| Crystal | Space group | Method | Mean atomic volume [Å^3/atom] |
|---|---|---|---|
| TiMoN2 | P-6m2 | PET-OMAD-S (machine-learned potential) | 9.5 |